First-principles data

The (010) face of Al₂As₃In₂P (space group Cm) (10.3 Å film) was studied in DFT-PBEsol, where its E_vac − E_VBM equals 5.18 eV. Within DFT-PBEsol, the (001) face of AgAsFe (space group P4/nmm) (12.0 Å film) (remark: doubtful) is found to have a mean nearest-neighbor separation of 2.446 Å, a film thickness (nucleus to nucleus) of 9.866 Å and a minimum atomic pair distance r_min of 2.330 Å.